Compound & Space group & Theory & Result \\
\hline
Co2NiMgO6 & P-1, no. 2 & r2SCAN+U shifted to the HSE06 gap & refractive index (589 nm, 32° from c) 2.45; refractive index at 589 nm for light polarized at 55° to a 2.80; refractive index at 589 nm for light polarized at 37° to a 3.86 \\
Cs3Y3PuS8 & R-3m & r2SCAN+rVV10 shifted to the HSE06 gap & ordinary index n_o at 589 nm (E ⊥ c) 2.41; n (E ∥ c, λ = 589 nm) 2.12 \\
TiAlTlO4 & Imm2, no. 44 & r2SCAN shifted to the HSE06 gap & RI at 589 nm (along a) 1.88; refractive index for 589 nm light polarised parallel to the b-axis 1.92; n (E ∥ c, λ = 589 nm) 1.93 \\
Na2Ca2ReO6 & C2/m & r2SCAN shifted to the HSE06 gap & refractive index for 589 nm light polarised parallel to the b-axis 1.62; refractive index at 589 nm for light polarized at 22° to a 1.89; refractive index (589 nm, 40° from c) 1.98 \\
Ta7LuO19 & P-6c2, no. 188 & r2SCAN shifted to the HSE06 gap & ordinary index n_o at 589 nm (E ⊥ c) 2.18; n (E ∥ c, λ = 589 nm) 2.25 \\
SbSeCl & Pnma & r2SCAN+rVV10 shifted to the HSE06 gap & RI at 589 nm (along a) 3.16; refractive index for 589 nm light polarised parallel to the b-axis 3.48; n (E ∥ c, λ = 589 nm) 3.04 \\
(NH4)3KCu2Cl8·4H2O & P-4, no. 81 & r2SCAN+rVV10 shifted to the HSE06 gap & ordinary index n_o at 589 nm (E ⊥ c) 1.68; n (E ∥ c, λ = 589 nm) 1.64 \\
Ba7H12F2 & P-6 & r2SCAN shifted to the HSE06 gap & ordinary index n_o at 589 nm (E ⊥ c) 1.95; n (E ∥ c, λ = 589 nm) 1.90 \\